Calculated properties

beta-Si3N4, Hf_{Si}–Mg_{Si} center, minimum-energy configuration at every charge state; DD-r²SCAN (remark: not checked against measurements); lowest principal value of the elastic dipole (positive if it expands the crystal) (charge -2, Fermi level at the valence band top) 21.0 eV; middle principal value of the elastic dipole (positive if it expands the crystal) (charge -2, Fermi level at the valence band top) 37.2 eV; highest principal value of the elastic dipole (positive if it expands the crystal) (charge -2, Fermi level at the valence band top) 47.2 eV
one Ni interstitial in carbon-doped oxide (SiCOH) with a methyl-to-Si ratio of 1/3, charge state q = +1, arithmetic mean over cells; r2SCAN (remark: not checked against measurements; the glass is a bond-switching model; a saddle is unconfirmed; a lower path may be missing); barrier to migrate 10 Å from its lowest site 0.86 eV
isolated Ni adatom at the A-type step (square microfacet) of Ir(111); r²SCAN+rVV10 (remark: this method missed its lab check on metal adatoms; functionals disagree on its spin); adsorption energy at the step's foot, from the free atom (negative if bound) -5.232 eV
wurtzite ZnO (P63mc), interstitial N, charge 0, spin 1/2, about Cs symmetry, nucleus: O with 4 Zn at 1.96 to 1.97 Å, 3.21 Å from the atom with the most spin, mean of 2 alike; DD-PBE0 on HSE06 geometries; isotropic ¹⁷O hyperfine coupling a -2.33 MHz; axial ¹⁷O hyperfine coupling b (A∥ = a + 2b) -0.92 MHz; net spin on the atom (in its Voronoi cell) 0.004 electrons
TiSi (Pnma), Sn diffusion via vacancies, on the Si site, paired with a V_Si, axes b < c < a; r2SCAN; Bader charge of Sn (at the transition state) -0.91 e; magnetic moment of Sn (at the transition state) 0 μB; relaxation volume (at the transition state) 15.6 Å³; shortest Sn-Si distance (at the transition state) 2.54 Å; shortest Sn-Ti distance (at the transition state) 2.62 Å
c-Si, O_{Si}, total spin moment of 0 μB in the 0 charge state and 1 μB in the -1 charge state; HISS (remark: it has rearranged away from the named sites; a lower electronic state was found; such values missed their lab check); emission width at 0 K (electron capture at charge 0) 0.14 eV; emission width at 0 K (hole capture at charge -1) 0.11 eV
reaction Ru(acac)2(CO)2* → Ru(CH3C(O)CC(CH3)O)(acac)(CO)2* + H* on Al-terminated RuAl(100) precovered with 22.3 Ru per nm², 1.61 nm² cell, acac: acetylacetonate; optB88-vdW//rev-vdW-DF2 (remark: the same calculation in rev-vdW-DF2 missed its lab check on clean surfaces' barriers; the program warned about an electronic state; the search may have missed a lower arrangement of the layer); activation barrier from the adsorbed reactant 0.88 eV; energy of the transition state relative to the gas-phase reactant -4.29 eV
Mn segregated to the coincidence interface between Rh(111) and Ti(0001), one solute atom per 1.00 nm², with Ti strained 1.6% and 1.6% to fit a 16:13 surface-cell match at 13.9° rotation; r2SCAN (remark: not checked against measurements; an idealized interface, with no sites tried inside the Ti; the conductor would break within itself first); free-surface segregation energy from a substitutional site in bulk Rh (negative if bound) (solute on the Ti fracture surface) 1.27 eV
non-crystalline SiO2 with free OH at an areal density of 1.4 nm⁻², etch step (*O)Si(OH)3 + H2O(g) → *OH + Si(OH)4(g) (H2O breaking the last Si-O back bond; once the site has reacted with 2 H2O), surface Si with pre-reaction bonds to O of 1.62, 1.63, 1.63 and 1.64 Å, of which the 1.64 Å one breaks, lateral cell area 1.45 nm²; RPBE//r²SCAN+rVV10 (remark: not checked against measurements; one patch of a glass that a learned potential made; one site of one small amorphous model; the surface is metastable, as it has a lower form); adsorption energy before reaction (negative if bound) -0.65 eV; reaction energy (from the separated reactants to the separated products) 0.25 eV; reaction energy (from the separated reactants to the separated products, at the best site found) 0.18 eV; reaction energy (from the separated reactants to the adsorbed products, before desorption) 0.12 eV; desorption energy of the gaseous product 0.13 eV
planar-constrained hexagonal h-GaN with 8.33% of the cations replaced by Be and 8.33% by Ti, fully relaxed Ga40Be4Ti4N48 supercell, one special quasi-random structure; HSE06 on r²SCAN+rVV10 geometries (remark: not checked against measurements); energy relative to the wurtzite phase 373.2 meV per formula unit
alpha-GaN, Be_{Ga}–Mg_{Ga} center, charge -1, spin 1/2, about C1 symmetry, nucleus: N with 1 Be at 1.83 Å and 3 Ga at 1.94 to 1.96 Å, 2.79 Å from the atom with the most spin; r²SCAN on HSE06 geometries (remark: the sign means little, as η is near 1); quadrupole coupling eQVzz/h of ¹⁴N -0.63 MHz
zinc-blende Si0.5Ge0.5, Mn_{i}, an ordered alloy, charge +1, spin 2, about C3v symmetry, nucleus: Mn with 4 Si at 2.40 to 2.52 Å and 6 Ge at 2.81 to 2.83 Å, part of the defect and with the most spin; PBEsol on HSE06 geometries (remark: not checked against measurements); quadrupole coupling eQVzz/h of ⁵⁵Mn -35.4 MHz
the reaction MoH(EtCp)* → MoH* + (EtCp)* on Mo(110); harmonic transition-state theory on r²SCAN+rVV10//rev-vdW-DF2 (remark: the same calculation in rev-vdW-DF2 missed its lab check on barriers; an adsorbate's ring lies on the surface, and has nearly left its metal; the saddle has no imaginary mode on a rigid slab); log10 of the forward rate constant in s⁻¹ (200 °C) 7.4; log10 of the forward rate constant in s⁻¹ (300 °C) 8.4; log10 of the forward rate constant in s⁻¹ (400 °C) 9.1
4H-SiC (P63mc), interstitial C next to interstitial F, 4H polytype, charge -3, atom: F with 4 Si at 1.89 to 1.98 Å and 7 C at 2.30 to 2.43 Å, part of the defect; PBEsol ΔSCF on r²SCAN geometries (remark: such values missed their lab check, which had only other elements); core-level F 1s binding-energy shift (relative to F on C's site at charge +1) -3.10 eV
Langmuir–Hinshelwood step H2* + F* → HF* + H* on the (111) surface of Rh precovered with 11.9 F per nm², 1.01 nm² of surface per periodic cell; rev-vdW-DF2; H-H distance in the transition state (breaking bond) 0.93 Å; H-F distance in the transition state (forming bond) 1.41 Å; magnitude of the transition state's imaginary frequency (rigid slab) 719 cm-1; net Bader charge on the adsorbate in the transition state -0.27 e; zero-point correction to the forward barrier -0.04 eV
initially adsorbate-free monoclinic WO3(001) after uptake of 2.8 HCl per nm², simulation cell with a 1.08 nm² cross-section parallel to the surface; HSE06//r²SCAN+rVV10; shift of the vacuum level from the unmodified surface (against the potential deep in the slab) 0.17 eV
amorphous GaZnO_x (Ga/Zn = 5/1), Ga atom (bonded to 4 O; 3.44 Å from the defect) at interstitial H (charge -1; as a hydroxyl; nearest metals Ga at 2.4 Å, Ga at 2.6 Å, Zn at 2.7 Å, Ga at 3.0 Å and Ga at 3.2 Å); r2SCAN (remark: such values missed their lab check; a learned potential made the glass; metals trap two of the electrons; includes a lasting rearrangement of the glass); quadrupole coupling C_Q of ⁷¹Ga -18.3 MHz; field-gradient asymmetry η 0.42
Al3Zr (I4/mmm), free-standing (001) slab, 1.08 nm thick,, D0_23, 7-layer slab, both surfaces Al-terminated, cut 2.14 Å above the underlying Al/Zr layer, T = 300 K, transport along [010], atomic-sphere projection; r2SCAN; share of the ballistic conductance (layer 1 from the top, Al) 17.5 %; share of the ballistic conductance (layer 2 from the top, Al) 4.0 %; share of the ballistic conductance (layer 3 from the top, Zr) 24.7 %; share of the ballistic conductance (layer 4 from the top, Al) 7.7 %
TiSi2 (Cmcm), vanadium impurity atoms dissolved, Δμ_i ≤ 0 and vacancy E_f ≥ 0 as the only bounds on the rich limits, no limits from other compounds; PBEsol on r²SCAN geometries (remark: the same calculation in r2SCAN missed its lab check; this route is in doubt); equilibrium activation energy of diffusion by Ti vacancies, from its most stable site (Ti-rich) 8.68 eV; equilibrium activation energy of diffusion by Ti vacancies, from its most stable site (Si-rich) 5.59 eV
monoclinic ZrO2 (P21/c), Al on Zr's site next to Ta on Zr's site, in its lowest form at each charge; DD-r²SCAN (remark: not checked against measurements); relaxation volume (charge -1, Fermi level at the valence band top) -5.3 Å³; relaxation volume (charge -1, Fermi level at the conduction band bottom) -5.6 Å³
gaseous Mo(iPrCp)H, name: hydrido(isopropylcyclopentadienyl)molybdenum; G0W0@ωB97X-D3(BJ)//ωB97X-D3(BJ) (remark: not checked against measurements; a ground state's spin is unsure); binding energy of occupied level 1 (counted from the highest, with levels of like energy grouped) 6.2 eV; binding energy of occupied level 2 (counted from the highest, with levels of like energy grouped) 7.0 eV; binding energy of occupied level 3 (counted from the highest, with levels of like energy grouped) 7.1 eV; binding energy of occupied level 4 (counted from the highest, with levels of like energy grouped) 7.3 eV; binding energy of occupied level 5 (counted from the highest, with levels of like energy grouped) 9.1 eV; binding energy of occupied level 6 (counted from the highest, with levels of like energy grouped) 9.4 eV
sapphire (Al2O3), Ga_{Al}–Hf_{Al} center, charge 0, spin 1/2, about C3 symmetry, nucleus: Hf with 6 O at 2.04 to 2.09 Å, part of the defect, 2.67 Å from the atom with the most spin; HSE06 (remark: hardly checked against measurements for such a metal; this charge is never the stable one; the orbital term is left out, and may be large; the isotropic part lacks core polarization); principal ¹⁷⁷Hf hyperfine value (smallest in size) 31.1 MHz; principal ¹⁷⁷Hf hyperfine value (middle in size) 31.1 MHz; principal ¹⁷⁷Hf hyperfine value (largest in size) 48.7 MHz
beryllium and germanium co-doped GaN, rocksalt phase, at 12.5% and 12.5% of the cation sites, respectively, fully relaxed Ga36Be6Ge6N48 supercell, one special quasi-random structure; PBEsol (remark: not checked against measurements); lattice constant a 4.212 Å
NbSi2 (P6_222), Rh diffusion via vacancies, Si sublattice, paired with V_Si, rich limits at the elemental references or the onset of spontaneous vacancy formation, other compounds not considered; PBEsol on r²SCAN geometries (remark: the same calculation in r2SCAN missed its lab check; diffusion in real samples may be far faster); activation energy of diffusion with equilibrium vacancies (Nb-rich) 2.30 eV; activation energy of diffusion with equilibrium vacancies (Si-rich) 3.29 eV
wurtzite-structure AlN containing 12.5 at.% indium and 12.5 at.% lanthanum relative to total cations, zero pressure, single Al36In6La6N48 SQS realization, uniform (no nucleation or domain walls) switching through the layered hexagonal structure; LDA (remark: the same calculation in r2SCAN+rVV10 missed its lab check; real films switch at far lower fields); intrinsic coercive field from the path's steepest slope (forward) 29.0 MV/cm; intrinsic coercive field from the path's steepest slope (backward) 28.2 MV/cm
fcc Au, Au-vacancy-assisted migration of Au-site Nb, path: the lowest for long-range travel; PBEsol (remark: this method missed its lab check); lowest principal value of the saddle's elastic dipole less the ground state's orientation average (positive if it expands the crystal) 0.6 eV; middle principal value of the saddle's elastic dipole less the ground state's orientation average (positive if it expands the crystal) 1.0 eV; highest principal value of the saddle's elastic dipole less the ground state's orientation average (positive if it expands the crystal) 7.7 eV
SrF2 (Fm-3m), fluorite structure, (111)[11-2] shear, other stress components relaxed; r2SCAN; strain energy (at 1.4% shear strain) 0.4 meV/atom; strain energy (at 3.5% shear strain) 2.3 meV/atom; strain energy (at 7% shear strain) 9.2 meV/atom; strain energy (at 10.5% shear strain) 20.8 meV/atom; strain energy (at 14% shear strain) 37.1 meV/atom; strain energy (at 17.5% shear strain) 58.0 meV/atom
α-quartz GeO2, P_{Ge}–Y_{Ge} center, charge +1, spin 1/2, about C1 symmetry, nucleus: Ge with 4 O at 1.73 to 1.81 Å, 1.81 Å from the atom with the most spin; DD-PBE0 on HSE06 geometries (remark: a lower, rearranged state exists); quadrupole coupling eQVzz/h of ⁷³Ge -22.6 MHz; net spin on the atom (in its Voronoi cell) -0.008 electrons
zinc blende ZnS(110), unpassivated, etch step *SH + *SH → *S + H2S(g) (H2S forming from SH and a neighbouring SH; once the site has reacted with 2 HF), simulation cell with a 1.22 nm² cross-section parallel to the surface; r²SCAN+rVV10 (remark: the saddle covers only a later part of the step; the saddle may be that of another motion); S-H distance at the transition state (a bond that the reaction forms) 1.40 Å; S-H distance at the transition state (a bond that the reaction breaks) 2.16 Å; S-Zn distance at the transition state (a bond that the reaction breaks, shortest of 3) 2.45 Å; S-Zn distance at the transition state (a bond that the reaction breaks, longest of 3) 3.62 Å; lower bound on the transition state's imaginary frequency 45 cm-1
Ge(001) 2×1 surface without co-adsorbates, reaction CH2* → CH* + H* (decomposition of an adsorbed fragment; the group's H moves to a surface Ge atom that is bonded to its site) bridging neighbouring atoms of two dimers in one row (Ge and Ge), cell cross-section 2.56 nm² parallel to the surface; transition-state theory on RPBE//r²SCAN+rVV10 (remark: r2SCAN+rVV10 missed its lab check on barriers; the surface rearranged as it relaxed); log10 of the rate constant of crossing the barrier in s⁻¹ (300 °C) -9.3; log10 of the rate constant of crossing the barrier in s⁻¹ (400 °C) -5.9; log10 of the rate constant of crossing the barrier in s⁻¹ (500 °C) -3.4
monoclinic HfO2, N_{O}–Y_{Hf} center, charge +3, spin 1/2, on the O site with 3 Hf at a mean 2.08 Å, about C1 symmetry, nucleus: Y with 6 O at 2.11 to 2.30 Å and 1 N at 2.95 Å, part of the defect, 2.95 Å from the atom with the most spin; PBEsol on HSE06 geometries; net spin on the atom (in its Voronoi cell) 0.000 electrons
Al2O3/cation-terminated In0.5Ga0.5As(001), Ga atom (bonded to 1 O at 1.83 Å and 2 As at 2.45 to 2.47 Å; 3.2 Å from the defect's centre; 0.6 Å into the In0.5Ga0.5As from the interface) at an O vacancy (charge +2; 0.8 Å into the amorphous Al2O3 from the interface) in a stack; r²SCAN ΔSCF on HSE06 geometries (remark: atoms' shifts narrowly missed their lab check; one small model of the interface; the alloy is an ordered stand-in; atoms move off their sites); core-level Ga 2p binding-energy shift (relative to the mean line inside the In0.5Ga0.5As without the defect) 1.03 eV